Relaxed structures from a DFT study of an Al vacancy near the interface of SiO2 on the polar faces of Al0.25Ga0.75N

They can include metastable forms and reference structures, such as a clean host or a free molecule. Learned potentials proposed many of the starting structures, and made any amorphous part.

A periodic cell (Al39Ga118H12N150O146Si66, charge +1, net moment 2 μB), relaxed in HSE06:
531
Lattice="11.0371 11.4701 0 -11.9201 11.4701 0 0.8757 -0.6175 24.9292" pbc="T T T"
N -9.186 8.845 0.442
N 2.283 8.82 0.427
O 2.784 5.585 0.489
N -3.015 7.184 0.522
N -3.389 18.681 0.496
N 5.559 8.283 0.581
N -6.865 11.062 0.58
N 4.605 11.102 0.552
N -5.556 16.283 0.648
N -2.096 4.158 0.672
N 5.377 5.61 0.721
N 0.011 6.5 0.667
N -6.069 7.928 0.683
N -2.535 15.631 0.651
N 5.793 16.366 0.736
N 2.844 17.187 0.716
N -0.284 17.915 0.701
N 0.979 3.386 0.846
N -3.709 10.312 0.838
N 1.43 11.874 0.847
N -4.692 13.352 0.836
N 0.583 14.858 0.838
N -1.111 1.148 0.923
N -0.743 9.575 0.857
N 7.834 10.381 0.859
N -10.04 11.902 0.865
N -1.555 12.605 0.923
N 6.772 13.389 0.868
N -7.792 14.202 0.897
N 3.674 14.18 0.941
N -1.153 21.059 0.852
Ga 1.772 7.103 1.232
Ga -7.402 9.294 1.219
Ga 4.138 9.322 1.221
Ga -1.602 19.209 1.247
Ga -0.364 4.711 1.331
Ga -3.471 5.397 1.274
Ga -1.273 7.768 1.331
Ga -4.3 8.518 1.332
Ga 7.235 8.572 1.335
Al -10.42 10.073 1.29
Al 1.045 10.073 1.282
Ga 6.342 11.556 1.328
Ga -8.181 12.319 1.311
Ga 3.301 12.328 1.292
Ga -0.763 16.168 1.33
Ga -3.787 16.952 1.296
Ga 1.474 18.503 1.266
Al -2.011 10.869 1.447
Ga -5.137 11.536 1.356
Ga -2.907 13.869 1.401
Ga 8.554 13.857 1.414
Ga 2.333 15.447 1.427
Al 4.564 17.637 1.378
Al 0.569 1.649 1.474
Ga 2.716 3.893 1.454
Al 9.503 10.879 1.466
Al 0.15 13.119 1.452
Ga -6.015 14.559 1.497
Ga 5.45 14.64 1.497
N -3.454 5.457 3.246
N 1.939 7.008 3.183
N -7.378 9.237 3.214
N 4.097 9.24 3.209
N 1.091 9.983 3.191
N -3.886 16.932 3.231
N 1.526 18.491 3.249
N -1.641 19.202 3.217
N 0.665 21.468 3.201
N 0.622 1.657 3.326
N 2.79 4.01 3.337
N -0.323 4.709 3.268
N -1.23 7.739 3.257
N -4.334 8.493 3.265
N 7.173 8.507 3.27
N -2.05 10.804 3.311
N 9.453 10.812 3.328
N -5.153 11.568 3.294
N 6.326 11.567 3.288
N -8.193 12.348 3.27
N 3.278 12.334 3.268
N 0.179 13.116 3.311
N -2.954 13.886 3.334
N 8.527 13.886 3.349
N -0.76 16.164 3.271
N 4.558 17.694 3.274
N -6.012 14.687 3.374
N 5.458 14.684 3.406
N 2.356 15.475 3.355
N 4.994 6.222 3.47
Al 5.415 7.958 3.838
Ga -2.098 4.216 3.932
Al 3.291 5.774 3.891
Ga 0.155 6.488 3.888
Ga -2.993 7.226 3.922
Al -6.071 7.992 3.873
Al 2.387 8.756 3.858
Ga -0.702 9.524 3.88
Ga -3.829 10.284 3.928
Ga 7.653 10.288 3.919
Ga -6.913 11.031 3.918
Ga 4.568 11.022 3.908
Ga -9.971 11.812 3.88
Ga 1.511 11.802 3.87
Ga -1.601 12.604 3.926
Ga 9.877 12.606 3.944
Ga -7.799 14.15 3.949
Ga 3.671 14.128 3.942
Ga 0.581 14.911 3.941
Ga -2.535 15.689 3.928
Al 5.865 16.448 3.927
Al -5.638 16.489 3.918
Al 2.812 17.224 3.908
Ga -0.281 17.956 3.875
Ga -3.415 18.716 3.902
Al 1.937 20.235 3.884
Ga -1.137 20.982 3.872
Ga 1.012 3.453 3.952
Ga 6.756 13.345 3.963
Ga -4.713 13.356 3.969
N 3.191 5.755 5.812
N 0.173 6.46 5.846
N -6.072 8.032 5.777
N 5.42 8.058 5.782
N 2.395 8.735 5.788
N -0.712 9.522 5.814
N -9.983 11.821 5.818
N 1.492 11.813 5.812
N -5.576 16.425 5.824
N 5.877 16.45 5.817
N 2.787 17.232 5.807
N -0.257 17.925 5.843
N -3.398 18.721 5.847
N 1.959 20.215 5.806
N -1.145 20.99 5.813
N 0.984 3.453 5.872
N -2.043 4.224 5.87
N -2.97 7.252 5.859
N -3.864 10.314 5.874
N 7.623 10.324 5.872
N -6.887 11.016 5.875
N 4.59 11.021 5.874
N -1.608 12.59 5.854
N 9.874 12.595 5.869
N -4.735 13.313 5.893
N 6.744 13.319 5.897
N -7.81 14.132 5.875
N 3.666 14.126 5.878
N 0.55 14.918 5.868
N -2.478 15.689 5.864
Ga 5.004 6.257 6.429
Al 1.918 6.986 6.426
Al -7.342 9.261 6.449
Al 4.141 9.26 6.436
Ga 1.057 10.032 6.443
Ga -2.054 10.791 6.449
Ga 9.426 10.789 6.445
Al -0.738 16.171 6.449
Al 1.483 18.457 6.419
Ga 0.612 1.631 6.472
Ga 2.77 3.973 6.457
Al -0.304 4.704 6.459
Ga -3.409 5.466 6.525
Ga -1.186 7.752 6.462
Ga -4.316 8.514 6.505
Ga 7.166 8.518 6.491
Al -5.162 11.564 6.482
Al 6.317 11.563 6.477
Ga -8.224 12.324 6.476
Ga 3.254 12.317 6.471
Ga 0.171 13.097 6.462
Ga -2.943 13.876 6.453
Ga 8.532 13.875 6.459
Ga -6.024 14.666 6.494
Ga 5.448 14.661 6.487
Ga 2.335 15.434 6.452
Ga -3.843 16.939 6.518
Ga 4.562 17.722 6.505
Ga -1.621 19.218 6.456
Ga 0.612 21.51 6.452
N -0.302 4.672 8.338
N 1.92 6.968 8.326
N -0.738 16.14 8.33
N 1.488 18.434 8.32
N 0.646 1.585 8.411
N 2.805 3.919 8.388
N -1.209 7.774 8.403
N -7.302 9.236 8.359
N 4.17 9.238 8.352
N -10.415 10.1 8.415
N 1.06 10.094 8.405
N -2.045 10.772 8.379
N 9.434 10.774 8.378
N -5.165 11.582 8.374
N 6.314 11.583 8.372
N -8.25 12.36 8.426
N 3.225 12.36 8.428
N 0.202 13.052 8.402
N -2.947 13.859 8.367
N 8.531 13.862 8.374
N -6.059 14.697 8.442
N 5.419 14.703 8.439
N 2.368 15.394 8.386
N -1.645 19.243 8.399
N -3.448 5.446 8.471
N 5.058 6.249 8.465
N -4.35 8.486 8.462
N 7.135 8.487 8.457
N -3.883 16.917 8.466
N 4.617 17.72 8.494
Ga 0.111 6.467 8.94
Ga 2.379 8.767 8.907
Al -7.807 14.151 8.939
Al 3.673 14.151 8.939
Ga -0.326 17.936 8.932
Ga 1.938 20.234 8.905
Ga 1.029 3.397 9.037
Ga -2.068 4.169 9.025
Ga 3.283 5.691 9.01
Ga -3.825 10.288 8.998
Ga 7.652 10.286 8.993
Ga -6.92 11.044 9.022
Ga 4.559 11.04 9.01
Al -9.967 11.847 9.035
Al 1.505 11.839 9.024
Ga -1.615 12.577 8.964
Ga 9.863 12.576 8.966
Ga -4.715 13.384 9.02
Ga 6.761 13.382 9.019
Ga 0.589 14.865 9.026
Ga -2.507 15.64 9.013
Ga 2.834 17.158 9.031
Ga -2.97 7.242 9.106
Al 5.418 8.006 9.125
Ga -0.707 9.54 9.068
Al -5.605 16.431 9.119
Al 5.875 16.424 9.141
Ga -3.41 18.713 9.098
Ga -1.153 21.01 9.06
Al -6.06 8.01 9.152
N 2.356 8.692 10.842
N -7.836 14.194 10.775
N 3.646 14.193 10.78
N 1.913 20.162 10.84
N -2.048 4.109 10.936
N 0.152 6.489 10.862
N -3.786 10.294 10.911
N 7.688 10.295 10.909
N -1.621 12.588 10.865
N 9.856 12.588 10.866
N -2.485 15.575 10.921
N -0.287 17.959 10.853
N 0.989 3.312 10.98
N 3.204 5.724 10.998
N -2.945 7.242 11.042
N -6.949 11.02 11.008
N 4.526 11.02 11.002
N -9.931 11.858 10.988
N 1.537 11.851 10.971
N -4.664 13.386 10.966
N 6.813 13.384 10.963
N 0.553 14.781 10.968
N 2.763 17.197 11.017
N -3.387 18.711 11.038
N -6.136 8.077 11.14
N 5.34 8.079 11.125
N -0.657 9.578 11.065
N -5.605 16.403 11.086
N 5.874 16.403 11.101
N -1.107 21.048 11.056
Al 1.876 6.954 11.153
Al 1.432 18.426 11.167
Ga 3.339 12.455 11.435
Al 0.543 1.541 11.547
Ga -0.282 4.676 11.527
Ga -10.322 10.048 11.512
Ga 1.168 10.046 11.547
Ga -2.047 10.834 11.531
Ga 9.424 10.834 11.529
Ga -5.128 11.585 11.512
Ga 6.347 11.586 11.514
Ga -8.119 12.466 11.483
Al 0.106 13.013 11.534
Al -2.896 13.841 11.543
Al 8.578 13.837 11.544
Ga -0.722 16.143 11.512
Ga 2.748 3.897 11.639
Al 3.94 9.33 11.649
Ga -6.098 14.554 11.566
Ga 5.384 14.553 11.587
Ga 2.305 15.362 11.65
Ga -3.318 5.411 11.676
Ga -1.15 7.738 11.737
Ga -4.26 8.544 11.674
Ga 7.213 8.542 11.667
Al -7.537 9.328 11.662
Ga -3.758 16.876 11.658
Ga -1.594 19.207 11.728
Ga 4.973 6.22 11.781
Ga 4.535 17.687 11.809
O -6.83 13.459 13.026
O -8.721 9.657 13.119
O 2.699 9.709 13.112
O 4.695 13.512 13.053
O 0.23 0.94 13.156
H 2.805 3.791 13.163
O -0.187 12.428 13.152
O -2.589 13.611 13.233
O 8.87 13.599 13.235
H 2.356 15.252 13.173
O -0.526 16.609 13.248
H -1.374 19.322 13.245
O -0.1 5.154 13.262
H -0.944 7.853 13.257
O -4.967 11.403 13.28
O 6.482 11.379 13.28
O -2.782 5.289 13.396
O -3.928 8.925 13.436
O 7.529 8.909 13.435
O -3.211 16.714 13.371
O 4.983 6.062 13.611
O 4.567 17.526 13.639
O -2.372 11.048 13.693
O 9.076 11.037 13.707
Si 9.854 12.544 13.937
Si -1.6 12.56 13.932
Si -3.951 10.417 14.014
Si 7.495 10.398 14.023
Si -1.393 5.24 14.203
Si -1.824 16.697 14.183
Si -6.692 13.737 14.635
O 3.294 7.697 14.678
Si -8.42 9.254 14.706
Si 3.012 9.274 14.696
Si 4.801 13.756 14.664
O -5.522 14.88 14.772
O 2.91 19.154 14.759
O -7.06 10.063 14.945
O 5.96 14.901 14.857
Si 4.16 6.352 14.961
O 4.376 10.068 14.951
Si 3.762 17.799 15.008
O -8.166 14.171 15.143
O -1.31 3.984 15.215
O 3.023 5.216 15.229
O -1.36 6.527 15.226
O 3.312 14.16 15.156
O -1.728 15.465 15.222
O -1.818 18.006 15.172
O 2.608 16.675 15.254
O -0.839 1.446 15.47
O -4.501 10.491 15.542
O 6.93 10.46 15.548
O -1.261 12.923 15.467
O 1.173 3.22 15.641
O -6.271 12.492 15.562
O 5.211 12.491 15.568
O 0.745 14.7 15.715
Si 2.702 3.735 15.794
O -9.589 9.535 15.794
O 1.873 9.533 15.824
Si -6.045 10.926 15.849
Si 2.284 15.201 15.835
Si 5.395 10.922 15.866
O -4.15 17.029 15.903
Si -0.387 2.935 15.985
O -3.672 5.542 15.989
Si -0.824 14.41 16.007
Si -4.778 15.517 16.07
Si 6.727 15.502 16.153
O 5.076 6.547 16.327
Si -2.959 18.111 16.291
O -6.351 6.492 16.377
Si -2.49 6.633 16.356
O 8.638 8.232 16.53
O -2.826 8.224 16.581
O -1.001 21.09 16.634
O -0.557 9.634 16.707
O -3.764 14.45 16.738
O 7.751 14.427 16.786
Si 0.529 20.826 17.13
Si 0.983 9.386 17.182
O -5.968 15.708 17.158
Si 9.477 9.36 17.349
O 5.569 15.684 17.275
O 2.959 3.776 17.37
Si -2.003 9.358 17.403
O -6.472 10.561 17.354
O 4.937 10.581 17.371
O 2.596 15.246 17.399
O -0.791 3.037 17.564
O 8.62 10.711 17.639
O -1.282 14.49 17.572
Si 5.615 5.739 17.657
O -2.879 10.696 17.69
Si 5.211 17.189 17.739
O -2.439 17.619 17.746
O -1.96 6.179 17.825
O 0.636 19.371 17.885
O 1.103 7.936 17.954
Si -2.33 2.925 18.101
Si -2.834 14.404 18.072
O -10.041 10.491 18.208
O 1.458 10.53 18.248
O 6.936 6.247 18.502
O -4.501 6.233 18.596
Si 3.145 4.592 18.722
O 4.403 5.611 18.711
Si 2.719 16.069 18.757
O 3.985 17.087 18.777
O -2.032 20.346 18.843
O -1.598 8.878 18.906
Si -6.512 10.985 18.902
Si 4.976 11.026 18.921
O -3.033 13.033 18.886
O 8.545 13.019 18.906
Si -3.472 17.217 18.924
O 1.851 5.527 18.989
Si -2.984 5.731 18.996
Si -3.437 11.487 19.009
Si 8.069 11.488 18.972
O 1.413 16.999 18.954
O -2.806 4.122 19.106
O -7.422 12.327 19.063
O 4.066 12.355 19.138
O -3.325 15.603 19.066
O 6.494 11.447 19.182
Si 1.452 7.06 19.292
O -5.006 11.384 19.27
Si 0.945 18.515 19.251
Si -10.236 11.066 19.717
O 3.408 3.404 19.778
O -7.026 9.695 19.758
O 4.511 9.732 19.81
Si 1.284 11.071 19.777
O 2.939 14.889 19.824
O 2.08 1.158 19.867
O 2.696 7.784 20.015
O 1.687 12.616 20.002
Si -8.358 13.284 19.988
O 2.148 19.283 20.002
Si 3.16 13.318 20.093
Si -1.494 9.828 20.22
Si 9.968 9.802 20.177
O -0.243 10.83 20.214
O 11.201 10.833 20.164
O 0.196 6.891 20.346
O 8.67 10.736 20.276
O -2.778 10.783 20.318
O -2.993 17.915 20.297
O -0.331 18.317 20.253
O -2.47 6.398 20.397
Si -8.208 9.097 20.699
Si 3.337 9.088 20.722
O 2.187 10.219 20.811
O -9.308 10.281 20.782
Si -1.711 18.563 21.047
Si -1.206 7.124 21.085
O -1.846 20.152 21.313
O -1.394 8.697 21.362
O -7.647 13.279 21.44
O 3.918 13.383 21.514
O -6.256 11.05 22.07
O 5.381 11.245 22.075
O -7.853 8.638 22.226
O 3.674 8.63 22.261
Si -6.748 12.499 22.488
Si 4.821 12.637 22.598
O -1.785 17.937 22.579
O -1.204 6.505 22.703
O 6.188 8.646 22.903
O -5.294 8.606 23.146
O -5.444 13.254 23.098
O 1.718 7.168 23.163
O 4.929 15.689 23.226
O 0.088 4.209 23.301
Ga -4.839 14.933 23.329
O -3.146 15.472 23.255
O -0.448 15.75 23.271
O 2.315 16.178 23.343
O 1.103 18.791 23.26
O -1.266 1.92 23.357
O -2.658 4.148 23.372
O -4.055 6.249 23.395
O -1.7 13.36 23.376
O 6.002 13.433 23.383
O -6.571 15.52 23.395
O -4.441 17.761 23.409
O 1.561 0.906 23.51
Ga -5.476 10.331 23.523
Ga 6.046 10.341 23.48
O 1.113 12.31 23.478
O 4.238 18.083 23.545
Si 2.251 19.854 23.544
O -2.724 8.318 23.554
Si 2.725 8.36 23.554
O 8.767 8.379 23.576
O -1.154 10.335 23.631
O 10.361 10.371 23.594
O -3.737 10.884 23.557
O 7.771 10.923 23.603
Ga 0.605 5.877 23.678
O 4.871 6.576 23.727
Si -2.524 6.745 23.73
O 1.988 9.82 23.665
O -9.458 9.879 23.665
O -7.793 12.143 23.729
O 3.688 12.096 23.714
Ga 6.591 15.201 23.721
Ga 0.75 17.045 23.675
Si -2.908 18.277 23.693
Si -1.262 3.445 23.798
Si -5.326 7.218 23.839
Si 6.314 7.396 23.838
Si -1.7 14.907 23.765
Si 3.765 16.548 23.846
Ga -0.186 0.6 23.876
Ga -0.621 12.039 23.877
Si -2.627 9.847 24.001
Si 8.898 9.899 24.029
Si -9.206 11.423 24.039
Si 2.283 11.384 24.019
Si 4.96 5.162 24.444
H -3.828 12.669 24.744
H 1.497 14.224 24.745
H 1.872 2.709 24.755
H 0.055 9.066 24.771
H 7.604 12.735 24.775
H -6.892 13.597 24.811
H -0.342 20.541 24.763
H 4.651 13.605 24.859
